oxidative addition (OA) saddle point of the gas-phase reaction RuCl2(CO)2 + SiH2Cl2 → Ru(SiH2Cl)Cl3(CO)2, via the spin-triplet route
functional: ωB97X-V
length of the Si-Cl bond being cleaved: 2.61 Å
bond order (Mayer) of the Si–Cl bond undergoing cleavage: 0.37
Ru-Si distance (forming bond): 2.58 Å
Mayer bond order of the forming Ru-Si bond: 0.56
Ru-Cl distance (forming bond): 2.34 Å
Mayer bond order of the forming Ru-Cl bond: 0.80

amorphous In-Ga oxide (In:Ga = 1:2), In atom (bonded to 7 O; 3.53 Å from the defect) at an O vacancy (charge 0; the missing O was bonded to 2 Ga; nearest metals Ga at 1.6 Å, Ga at 1.7 Å, Ga at 2.6 Å, In at 3.3 Å and In at 3.5 Å)
functional: DFT (r2SCAN)
remark: not checked against measurements; a learned potential made the glass; with the core hole its sign may differ
initial-state In 1s core-level binding energy shift relative to the In average in the defect-free film: -0.17 eV
initial-state In 1s core-level shift (CLS) from the same atom's binding energy in the pristine structure: -0.06 eV

WO<sub>3</sub> with an amorphous structure, reaction W-O + H2O → W-OH + H-O of one molecule with one W-O bond, at one 1.83 Å bond picked as typical, with the attacked W bonded to 6 O, and the leaving O to 2 W at an angle of 112° to the bond
functional: PBE0-D3(BJ) on r2SCAN+rVV10 geometries
remark: barely checked against measurements; a learned potential made the glass; other bonds change too; its cells are open ones, with large voids; probably about 0.2 eV too low, to judge by coupled cluster on molecules; the search is unsure in glasses with a metal; includes the molecule's move from another atom, where it may react more easily; the attacked bond doesn't fully break
transition-state energy above the molecule's lowest state beside the bond: 1.76 eV

CH<sub>3</sub>OH(ads) → CH<sub>3</sub>O(ads) + H(ads) on Ru(10-15) at a CO precoverage of 8.9 nm⁻², 1.35 nm² cell
functional: RPBE//rev-vdW-DF2
remark: the layer rearranges into a higher form than its reference, and a lower one may exist; the search may have missed a lower arrangement of the layer; the reactant is unbound in this method, so this means little
activation energy (E<sub>a</sub>) relative to the adsorbed reactant state: 0.61 eV

OH-terminated α-cristobalite SiO<sub>2</sub>(101) bearing 4.9 single Si–OH groups per square nanometer, surface O atom (bonded to H and Si, and to Zn of the adsorbate; 0.1 Å above the adsorbate-free surface's top heavy atom) beside the adsorbed product of the step O-ZnCl* + H → O-Zn* + HCl (earlier: ZnCl2 binds at O-H and loses Cl as HCl), coverage 0.61 per nm²
functional: r2SCAN on r2SCAN+rVV10 geometries
remark: the product may have lower forms
Bader charge on O in the ground state: -1.42 e
atoms-in-molecules (AIM) charge on O with the core vacancy present and its charge counted: -0.95 e

O_i near the a-Al<sub>2</sub>O<sub>3</sub>/a-SiO<sub>2</sub> interface, 0.5 Å into the amorphous Al2O3 from interface 2, bonded to 1 O + 1 Si at charge +1, bonded to 1 Al + 1 Si at charge -2
functional: HISS
remark: one site in one model; the defect moves or rebonds away from this site; not converged with the cell's size; the same calculation in HSE06 missed its lab check
defect effective U parameter centered on charge state 0: 0.84 eV

adsorbed O<sub>2</sub> on bare Au(111), coverage 0.86 per nm², intact
functional: r2SCAN+rVV10
remark: this method missed its lab check; the real surface's reconstruction is left out
adsorption energy, negative when adsorption is favourable: -0.16 eV

clean Pd(111), ordered monolayer of the thiol C10H5F17S (R-SH → RS* + ½ H2, R = 1H,1H,2H,2H-perfluorodecyl), 3.81 molecules per nm², 1 per cell
functional: rev-vdW-DF2
remark: this kind of calculation missed its lab check; r2SCAN+rVV10's magnetism here may be an artefact; such tilts were far too large
tilt angle of the tails relative to the surface normal: 9 °

zinc-blende InP (space group F-43m), O on P's site next to Si on In's site, charge +2, Cs symmetry, local vibrational mode: the 2nd highest of 7 found about its light atoms, an asymmetric P-Si-P stretch
functional: DFT (r2SCAN)
remark: the defect has a further local mode, which wasn't calculated
harmonic wavenumber: 423 cm⁻¹
harmonic frequency calculated in the 64-atom host supercell with one k-point: 426 cm⁻¹
harmonic frequency ω with the defect oxygen atom labeled as ¹⁸O instead of ¹⁶O: 422 cm⁻¹
harmonic frequency with the defect's ²⁸Si replaced by ³⁰Si: 414 cm⁻¹

near-interfacial Si_i defect in a SiO<sub>2</sub>/Si<sub>3</sub>N<sub>4</sub> stack, 6.6 Å into the amorphous Si3N4 from interface 2, bonded to 4 N at charge +4, bonded to 1 H + 2 N + 1 Si at charge -2
functional: DFT (r2SCAN)
remark: one site in one model; a metastable level in HSE06; its rebonding leaves an atom further out short of a bond; the defect moves or rebonds away from this site; not converged with the cell's size; the same calculation in HSE06 missed its lab check
(+2/+1) charge transition level above the a-Si<sub>3</sub>N<sub>4</sub> VBM: 1.43 eV
(+1/0) charge transition level above the a-Si<sub>3</sub>N<sub>4</sub> VBM: 1.16 eV

cleavage of the aluminum-nitrogen (Al-N) bond of the AlN model cluster Al(OH)<sub>2</sub>(H<sub>2</sub>O)-NHAl(OH)<sub>2</sub>(H<sub>2</sub>O) by H<sub>2</sub>O<sub>2</sub> in water, the O-O bond of H<sub>2</sub>O<sub>2</sub> remaining whole, 3 further explicit waters, etchant at 1 mol/L, a path on which the metal first binds the new group
functional: ωB97M-V/C-PCM//B3LYP-D4
remark: this method missed its lab check; includes the metal's uptake of water; the metal may hold too few waters; forms with a further bridge, which can be much lower, were left out
ΔG<sub>RC</sub> relative to isolated reactants (T = 25 °C): -23.4 kJ mol⁻¹
ΔG<sub>TS1</sub> vs. isolated reactants (Al–O bond making plus 2 H transfers, T = 25 °C): 24.0 kJ mol⁻¹
Gibbs free energy change from the separated reactants to the bond-intact intermediate bearing a new non-water ligand on the metal center at 25 °C: -11.4 kJ mol⁻¹
G(TS2) − G(separated reactants) for Al–N bond breaking with H transfer at 25 °C: 39.6 kJ mol⁻¹
relative Gibbs energy of the post-reaction complex (25 °C, separated reactants as zero): -58.5 kJ mol⁻¹

single Cl atom inserted into amorphous Ti<sub>35</sub>Al<sub>15</sub>N<sub>50</sub>, in one cell, at the most stable site, with nearby atoms Ti 2.39, Ti 2.47, Ti 2.52, Al 2.71, N 2.72, Ti 2.90, Ti 2.95 Å away
functional: DFT (r2SCAN)
remark: a most stable site has a host atom moved to another place, and a lower one may have been missed; a learned potential made the glass
QTAIM charge on Cl: -0.78 e
estimated partial volume per Cl atom: 15.3 Å3
change in total magnetic moment of the supercell when Cl is added: -0.91 Bohr magnetons
greatest distance moved by a host atom (one of the nitrogen atoms): 2.45 Å

polar o-HfO<sub>2</sub> co-doped on the cation sublattice with Y (12.5%) and W (6.25%), stress-free, one quasi-random Hf26Y4W2O64 cell, single domain, axis 1 the long one and 3 along the polarization as counted from fluorite
functional: r2SCAN+rVV10
remark: not checked against measurements
d33 piezoelectric coefficient: -2.7 pm/V
d31 piezoelectric coefficient: -4.6 pm/V
d32 piezoelectric coefficient: -1.9 pm/V
d15 piezoelectric coefficient: -3.6 pm/V
d24 piezoelectric coefficient: 6.7 pm/V
effective piezoelectric coefficient d33,f of a clamped film along c: -4.52 pm/V

CH<sub>3</sub>CHCH<sub>3</sub>* → CH<sub>3</sub>CHCH<sub>2</sub>* + H* on θ-CuAl<sub>2</sub>(101) (Al/Cu-terminated)
functional: harmonic transition-state theory on RPBE//rev-vdW-DF2
log10(k<sub>f</sub>/s⁻¹) at 200 °C: -1.3
log10(k<sub>f</sub>/s⁻¹) at 300 °C: 1.2
log10(k<sub>f</sub>/s⁻¹) at 400 °C: 3.0
base-10 logarithm of the per-site reverse rate constant in s⁻¹ at 300 °C and unit coverages: 7.9

Mo(PF3)5 adsorbed on Mo(110) precovered with 3.4 I per nm², 1.75 nm² cell
functional: rev-vdW-DF2
remark: an adsorbed state may be short-lived
shortest bond from adsorbate Mo to surface Mo: 2.72 Å
minimum adsorbate–surface F–Mo distance: 2.30 Å
minimum adsorbate–surface P–Mo distance: 2.34 Å
max. Mo-P bond length (adsorbate): 2.94 Å
max. F-P bond length (adsorbate): 1.74 Å

alpha-Al<sub>2</sub>O<sub>3</sub> (space group R-3c), Zr–C defect pair (Zr<sub>Al</sub>–C<sub>Al</sub>), charge -1, spin 1/2, about C1 symmetry, nucleus: Al with 6 O at 1.81 to 2.04 Å, 3.13 Å from the atom with the most spin
functional: DD-PBE0 on HSE06 geometries
remark: this charge is never the stable one; the isotropic part lacks core polarization
²⁷Al isotropic hyperfine coupling constant: 16.7 MHz
b(²⁷Al) = (A<sub>∥</sub> − A<sub>iso</sub>)/2: 1.72 MHz